Computed values

HISS gives the (100) surface plane of orthorhombic ZnMg2S2Se in Cmc21 (11.9 Å thick film) a theoretical band gap of 4.3 eV.
HSEsol predicts that the (010) surface plane of monoclinic Ga2S2Te in Cc (10.4 Å thick film) has a theoretical band gap of 1.7 eV.
HSE06 predicts that the (010) surface of Nb3W3Mo2 in Immm (9.0 Å film) has a vacuum work function of 4.7 eV.
vdW-DF3-opt1 predicts that Al_i (q = 0) in orthorhombic Al5Ga2P7 in Imm2 (28-atom simulation cell, with respect to the elemental phases) (remark: doubtful: it includes the strain energy of another functional's geometry) has an E_form of 3.7 eV.
r2SCAN+SOC gives the (10-10) surface of Mg3Ir2PdIn3 in P-62m (13.3 Å film) a vacuum work function of 4.1 eV.
SevenNet-l3i5+D3(BJ) (machine-learned potential) predicts that Se_Sb (q = 0) (site 2 of 4) in triclinic Bi2Sb4Se4Te5 in P1 (30-atom simulation cell, with respect to the elemental phases) has an E_form of 0.8 eV.
HISS gives the (10-11) surface of WN2 in P6422 (15.8 Å film) an IP of 6.0 eV.
HSE06+D3(BJ) gives an isolated sheet of rhombohedral MoCu2Br6 in R-3 (2 layers thick) a magnetic moment per atom of 0.2 Bohr magnetons per atom.
r2SCAN50 predicts that Ga4VO8 in C2/m has a theoretical HOMO-LUMO gap of 7.577 eV and a largest local magnetic moment (spin contribution) of 0.886 μ_B.
r2SCAN+rVV10 predicts that an isolated sheet of trigonal nickel selenide in P-3m1 (4 layers thick) has a cleavage energy of 0.4 J m-2.
HSE06 predicts that the (010) surface plane of monoclinic HfY5P6 in C2/m (17.6 Å thick film) has a vacuum work function of 3.1 eV.
r2SCAN gives O substituting for F (site 1 of 3) in CaPdF5 in C2/c (3.33% O) a cell parameter a of 9.189 angstrom, a b-axis lattice constant of 6.403 angstrom and a cell length c of 8.064 angstrom.